Calculated properties

We ran GFN1-xTB (tight binding) on SnSi3Ge4 in No. 156 and found that its electronic density of states near the Fermi level (within about 0.2 eV) is 0.071 states/eV per atom. When RuRhCo2 in P3m1 is calculated with PBEsol, the electronic density of states near the Fermi level (within about 0.2 eV) is 1.053 states/eV per atom, the average vF is 3.653 10⁵ m/s, the spin polarization near the Fermi level is -7.25 % and the largest atomic spin magnetic moment is 1.673 Bohr magnetons. We ran PBE on WTaS2Se2 in P-6m2 and found that its electronic density of states near the Fermi level (within about 0.2 eV) is 0.449 states/eV per atom. When Ag2PdSn in Pm (-3% uniaxial strain along [001], other dimensions held) is calculated with PBEsol, the electronic density of states near the Fermi level (within about 0.2 eV) is 0.340 states/eV per atom, the strain energy is 8.804 meV/atom and the applied uniaxial stress (σ > 0 for tension) is -5.844 GPa. We ran PBE+D3 on Ba3AsBi in P63/mmc (remark: doubtful) and found that its electronic density of states near the Fermi level (within about 0.2 eV) is 0.044 states/eV per atom. When TiSnTe4 in P2/m (at 4 GPa) is calculated with PBE+D3(BJ), the electronic density of states near the Fermi level (within about 0.2 eV) is 0.539 states/eV per atom. We ran WC on Sn2SSe in P3m1 and found that its electronic density of states near the Fermi level (within about 0.2 eV) is 0.125 states/eV per atom. We ran r2SCAN+rVV10 on Pd4Ni3 in No. 166 and found that its electronic density of states near the Fermi level (within about 0.2 eV) is 0.903 states/eV per atom, its spin polarization near the Fermi level is -67.26 % and its largest atomic spin magnetic moment is 1.126 Bohr magnetons.